crystal; space group; case; theory; remark; result; measured
Be4SO3; Imma; -; DFT (PBEsol); -; "hole effective mass m_h* harmonically averaged over directions 0.798 m_e; highest Γ-point phonon frequency of the simulation cell 890.3 1/cm; median photon energy of the optical transitions 9.916 eV"; -
(010)-oriented Pt6Ge3Si surface; Amm2; 5.2 Å film; r2SCAN meta-GGA; -; electron work function 5.1 eV; -
(010)-oriented Ag2Te3 surface; Immm; 8.7 Å film; r2SCAN meta-GGA; -; density of states within about 0.2 eV of the Fermi energy 0.286 states/eV per atom; -
Au4InBiSb2; I4/mmm; neutral vacant Sb site, 32-atom cell; DFT-LDA; -; density of states within about 0.4 eV of the Fermi energy 0.461 states/eV per atom; -
Mn2Fe5Co; I4/mmm; substitutional Al on the Co site, 1 in 4; DFT (PBEsol); -; "density of states within about 0.4 eV of the Fermi energy 1.174 states/eV per atom; spin polarization ratio near the Fermi energy 35.75 %; total spin magnetic moment of the cell 57.32 μB; largest local spin magnetic moment μ_spin 2.114 μB"; -
alpha-LiBi; -; substitutional Sn on the Bi site, 1 in 16; DFT (PBEsol); -; substitution energy 0.1 eV; -
(100)-oriented ThAsS surface; P4/nmm; 9.9 Å film; r²SCAN+SOC; doubtful: it includes the strain energy of another functional's geometry; γ_surf 1.1 J/m2; -
β-FeSi2; -; -; PBEsol+SOC; -; "calculated maximum bandgap in the neighbourhood of the Fermi energy 0.683 eV; calculated HOMO-LUMO gap 0.683 eV"; band gap = 0.87 eV (direct, optical absorption)
alpha′-Ga2S3; Cc; substitutional Be on the Ga site (site 2 of 2), 1 in 12; PET-OMat-S (machine-learned potential); -; substitution energy 0.3 eV; -
tetragonal zircon BiVO4; -; -; HSE06 hybrid DFT; -; "Voigt–Reuss–Hill shear modulus 39.50 GPa; Young's modulus (Voigt–Reuss–Hill average) 107.2 GPa; C11 200.6 GPa; C12 47.38 GPa; C13 92.10 GPa; C33 296.0 GPa"; -
PdTl2F6; P-3m1; -; DFT (PBEsol); -; cell volume per atom 16 A^3/atom; -
MgWO4; C2/c; two-dimensional crystal, 1 layer; r²SCAN+rVV10; doubtful: it includes the strain energy of another functional's geometry; formation energy from the elements -2.6 eV/atom; -
(100)-oriented Hf2In5 surface; P4/mbm; 15.3 Å film; r²SCAN+SOC; -; γ_surf 1.3 J/m2; -
Hf4TaC3N2; Cm; neutral vacant Hf site (site 2 of 4), 30-atom cell, from the pure elements; HSE06 hybrid DFT; doubtful: it includes the strain energy of another functional's geometry; defect formation enthalpy ΔH_f 5.6 eV; -
YZrCo2; P4/mmm; (110) surface, 4.5 Å film; HSE06 hybrid DFT; doubtful: the result may have an error that comes from the set-up or the analysis; largest local spin magnetic moment μ_spin 1.640 μB; -
Zr4NbPd3; -; thin film exposing the (110) face, about 7 Å thick, with Pt for the outermost Pd; r2SCAN meta-GGA; -; electron work function 4.0 eV; -
Fe3GaSn2; P6/mmm; neutral Sn-on-Ga antisite, 36-atom cell; r2SCAN meta-GGA; doubtful; "total spin magnetic moment of the cell 0.112 μB; largest local spin magnetic moment μ_spin 2.510 μB"; -
Ta2NbRu4Co5; Pm; neutral vacant Ru site (next to 6 Co, 1 Nb, 2 Ru and 3 Ta), 24-atom cell; r2SCAN meta-GGA; -; density of states within about 0.4 eV of the Fermi energy 1.044 states/eV per atom; -
(11-20)-oriented NiAs-type NbS surface; P6_3/mmc; 9.8 Å film; r2SCAN meta-GGA; -; calculated band gap E_g 0.0 eV; -
(100)-oriented Ir3Co surface; Imm2; 4.0 Å film; vdW-DF-C09; -; electron work function 4.5 eV; -
Sn4PtS10; C2/m; -; DFT-LDA; doubtful: it includes the strain energy of another functional's geometry; formation energy from the elements -0.6 eV/atom; -
(001)-oriented SrPdSi surface; P2_13; 6.5 Å film; DFT (PBEsol); -; γ_surf 1.1 J/m2; -
Hf2Pt3; I4/mmm; -; HSE06 hybrid DFT; doubtful: it includes the strain energy of another functional's geometry; formation energy from the elements -1.3 eV/atom; -
Ag2Ga2SO3; C2; -; r2SCAN meta-GGA; -; formation energy from the elements -1.2 eV/atom; -